First-principles data

Formula; Space group; System; Functional; Remark; m_e* [m0]; experiment
Al₂TeSe; #187; applied [11-20]–[0001] shear of +1.5%; r2SCAN+D4; doubtful; 0.48; -
Bi4Ti3O12; C2/m; -; GLLB-SC; -; 0.83; -
zincite (ZnO); -; -; DFT-LDA; -; 0.14; electron mass 0.27 m_e (wurtzite)
Sn₂OF₂; #12; biaxially strained by -1% in the (001) plane; DFT-LDA; -; 0.53; -
h-BN; P63/mmc; -; non-SCC DFTB+LJ (tight binding); -; 0.57; -
ZnCdC2O6; R-3; -; DFT (PBEsol); -; 0.71; -
GaAlSb₂; #8; applied [100]–[010] shear of +4.5%; DFT (PBE); -; 0.03; -
NaCl-type NaBr; -; -; RPBE; -; 0.35; -